First-principles data

r2SCAN+SOC run on Hf6NO (R-3) finished: density of states within about 0.4 eV of the Fermi level = 0.479 states/eV per atom
TASK run on (001) LaSeO3F surface (No. 11), 20.1 Å thick layer (remark: doubtful) finished: theoretical smallest direct gap = 5.097 eV
r2SCAN+rVV10 run on Ti5Ni5Ge6 (No. 6), neutral Ti-on-Ni antisite (site 4 of 4), 32-atom supercell, referenced to the pure elements (remark: doubtful: it includes the strain energy of another functional's geometry) finished: formation energy = -0.72 eV
DFT-PBEsol run on CrRh2Sn (No. 139), neutral Cr vacancy, 32-atom host supercell finished: spin polarisation near the Fermi level = 8.31 %, net spin moment of the cell = 2.59 μB, largest spin moment on one atom = 2.637 μB
PET-OMAD-S (machine-learned potential) run on Au2Al (Fm-3m), (110) surface, 12.7 Å film finished: surface energy = 0.93 J/m2
WC run on cubic perovskite BaMoO3 (No. 221), Ge atom occupying a Mo lattice site, 25% Ge substitution finished: density of states within about 0.4 eV of the Fermi level = 0.327 states/eV per atom
r2SCAN+D3(BJ)-ATM run on SnTeS4 (No. 10), two-dimensional crystal, thickness of 4 layers finished: ionization potential = 6.12 eV
DFT (LDA) run on K2NaZnF6 (No. 87) finished: density of states within about 0.4 eV of the Fermi level = 0.734 states/eV per atom
DFT-r2SCAN run on (100) Fr2VOF5 surface (No. 107), 9.5 Å thick layer finished: electron affinity = 4.80 eV
DFT-PBEsol run on RbKMn2F6 (No. 121) (remark: not the ground state) finished: electron effective mass = 0.47 m_e
SevenNet-0 (machine-learned potential) run on Cd5OS4 (No. 119) finished: formation energy = -0.69 eV/atom
DFT-r2SCAN run on Hf2TaTiV4Ge4 (No. 38) finished: mean distance from Ta to its 5 nearest neighbours = 2.675 Å
DFT-HSE06 run on HfZr3Sb2P2 (No. 156), S atom occupying a P lattice site (next to 3 Hf and 3 Zr), on 1 of 8 sublattice sites finished: substitution energy = 0.02 eV
HSE06+BSE run on CaMgO6 (C2) finished: binding energy of the lowest direct exciton = 2.654 eV
HISS+SOC run on (010) disilver selenide surface (No. 62), 9.6 Å thick layer (remark: doubtful: it includes the strain energy of another functional's geometry) finished: surface energy = 0.17 J/m2
DFT-r2SCAN run on Au3Ag (No. 187) finished: formation energy = -0.03 eV/atom
M08-HX run on Pb6S2SeTe3 (No. 12), neutral S vacancy, 36-atom host supercell (remark: doubtful) finished: theoretical widest gap near the Fermi level = 2.242 eV
DFT-r2SCAN run on Ti2Ru (No. 123), Au atom occupying a Ru lattice site, on 1 of 8 sublattice sites finished: lattice constant a = 3.083 Å, lattice constant c = 9.779 Å, mean distance from the doped site to its 8 nearest neighbours = 2.730 Å, change in volume per atom = 1.109 %
DFT-PBEsol run on (010) KRuPb2O6 surface (No. 14), 9.4 Å thick layer (remark: doubtful) finished: spin polarisation near the Fermi level = 23.91 %
revTPSS run on β-bismuth orthotantalate, Pt atom occupying a Bi lattice site (site 2 of 2), on 1 of 4 sublattice sites (remark: doubtful: it includes the strain energy of another functional's geometry) finished: substitution energy = 4.43 eV
r2SCAN+SOC run on V4Mo, (0001) film, about 9 Å thick ({111} on the underlying cubic axes), with Ti for the outermost V finished: density of states within about 0.2 eV of the Fermi level = 0.907 states/eV per atom, largest spin moment on one atom = 0.945 μB, largest orbital moment on one atom, in size = 0.022 μB
r2SCAN+D3(BJ) run on CaRh2GaSi (I4mm), In substituting for Ga, 1 in 5 finished: density of states within about 0.4 eV of the Fermi level = 0.379 states/eV per atom
PET-OMat-S (machine-learned potential) run on TiPdNi2Ge2 (No. 99), Ga atom occupying a Ge lattice site (next to 4 Ni, 4 Pd and 1 Ti), on 1 of 8 sublattice sites finished: substitution energy = 0.06 eV
DFT-r2SCAN run on (100) Au3Ag5 surface (No. 119), 4.1 Å thick layer finished: surface energy = 1.07 J/m2
DFT-PBEsol run on Heusler ScPd2Sn (Fm-3m), (110) surface, 4.6 Å film finished: density of states within about 0.2 eV of the Fermi level = 0.661 states/eV per atom
DFT-r2SCAN run on (100) Fr2NbSeBr5 surface (No. 107), 7.6 Å thick layer finished: surface energy = 0.10 J/m2
DFT-PBEsol run on Zr2TiRuN4 (No. 11) finished: volume = 10.5 Å³/atom
DFT-PBEsol run on Ca5Au4In (No. 123) finished: volume = 23.6 Å³/atom
DFT-r2SCAN run on Y3PtAuAgIn3 (No. 143), neutral Ag-on-In antisite, 27-atom host supercell (remark: doubtful) finished: density of states within about 0.4 eV of the Fermi level = 0.449 states/eV per atom
r2SCAN+D3(BJ) run on HfTaTi2Se8 (No. 12), two-dimensional crystal, thickness of 2 layers finished: work function = 5.18 eV
DFT-r2SCAN run on MnFeAl2 (Cmcm), (110) surface, 8.1 Å film (remark: doubtful: it includes the strain energy of another functional's geometry) finished: surface energy = 1.61 J/m2
DFT-PBEsol run on Bi2Se3O10 (No. 15), P atom occupying an O lattice site (site 4 of 5), on 1 of 20 sublattice sites finished: net spin moment of the cell = 1 μB, largest spin moment on one atom = 0.442 μB